Calculated properties

Crystal & Case & Functional & Remark & net Rh loading per cycle at T = 100 °C [atoms/nm²] \\
\hline
thermal ALD of Rh on Rh(100) from RhCp(CO)2, then O3, then H2 & doses: 10 Pa for 2 s then 100 Pa for 10 s then 100 Pa for 10 s, with 5 s purges & a mean-field microkinetic model on RPBE//rev-vdW-DF2 (worse than guessing on published processes) & this model missed its lab check; the precursor already loosens a ligand as it lands; the model has no sink for the precursor's carbon, so any that stays limits growth; saturation is unsure, as dense layers rebuild the surface; no growth of Rh; that may be false, as this functional puts deposition too far uphill & 0.00 \\